Q: What does r²SCAN give for antifluorite Mg2Sn (Fm-3m)?
A: The incompressibility is 46 GPa.
In the lab, it shows a bulk modulus of 41.66 GPa (298 K, adiabatic).